When an O atom (bonded to 1 In, 1 Ga and 1 Zn; 2.79 Å from the defect) at an O vacancy holding two H (charge +2; as one H on metal and a hydroxyl; the missing O was bonded to 1 In, 1 Ga and 2 Zn; nearest metals Ga at 1.9 Å, Zn at 2.1 Å, Zn at 2.5 Å, In at 2.6 Å and Ga at 3.5 Å) in a-InGaZnO4 (cooling rate 3 K/ps) is calculated with DFT-r2SCAN (remark: such values missed their lab check; a learned potential made the glass; includes a lasting rearrangement of the glass), the ¹⁷O quadrupolar coupling constant C_Q is 5.24 MHz and the EFG asymmetry parameter η is 0.79.